formula & case & functional & remark & nuclear quadrupole interaction constant C_Q(¹¹⁵In) [MHz] \\
\hline
a-InGaZnO$_4$ (low density, 5.24 g/cc) & In atom (bonded to 4 O; 3.07 Å from the defect) at an O vacancy holding one H (charge +1; as H on metal; the missing O was bonded to 2 In, 1 Ga and 1 Zn; nearest metals Ga at 1.8 Å, Zn at 2.0 Å, In at 2.5 Å, In at 3.1 Å and In at 3.7 Å) & HSE06 on r2SCAN geometries & such values missed their lab check, which had only other elements; a learned potential made the glass & -187 \\